Calculated properties

hybrid DFT (HSE06) predicts that a sheet of Ge2SbBiSe5 (two layers, turned 180°, Se over a deeper Se) (remark: doubtful) has a VBM depth below vacuum of 5.36 eV.

HSE06@PBE predicts that an ultrathin sheet of SnSe2 has a computed electronic band gap of 1.37 eV.

r2SCAN+D3(BJ) gives trigonal ordered Sn0.5Ge0.5SSe (P3m1, no. 156) (1 + 1 superlattice) a volume of 22.9 Å^3/atom.

DFT (PBEsol) gives rhombohedral Ta2N (R-3m, no. 166) a N(E) within ~0.4 eV of EF of 0.581 states/eV per atom.